Sr on the Zr site paired with an O vacancy defect in m-zirconia (charge +1, spin 1/2, on the O site with 3 Zr at a mean 2.09 Å, about C1 symmetry, nucleus: Zr with 7 O at 2.04 to 2.19 Å, 2.17 Å from the atom with the most spin) was studied in r2SCAN on HSE06 geometries (remark: this charge is never the stable one), where its ⁹¹Zr nuclear quadrupole coupling constant (NQCC) equals -24.2 MHz and its local spin population from Voronoi analysis equals -0.015 electrons.
Within DD-PBE0 on HSE06 geometries, F on the O site paired with La on the Zr site in HZO (Pc, no. 7) (polar orthorhombic phase, Hf and Zr in alternate (001) planes, charge -1, spin 1/2, on the O site with 1 Hf and 2 Zr at a mean 2.11 Å, about C1 symmetry, nucleus: Zr with 6 O at 2.11 to 2.42 Å and 1 F at 2.17 Å, with the most spin) (remark: not checked against measurements; this charge is never the stable one) is found to have a ⁹¹Zr nuclear quadrupole coupling constant (NQCC) of 21.6 MHz.